Computed values

Task: estimate the r²SCAN result for the Sc-Ru-Al compound Sc$_{2}$Ru$_{4}$Al$_{3}$ (space group P$\bar{3}$m1).
Answer: calculated band gap 0.00 eV

Task: estimate the HSE06 result for CaSnTeO$_{6}$ (space group P312).
Answer: calculated band gap 4.58 eV